Simulation summary

Hf3TaC2As2 (#156)
functional: DFT-r2SCAN
wavelength (dip in reflectance): 460 nm
reflectance (dip in reflectance): 38 %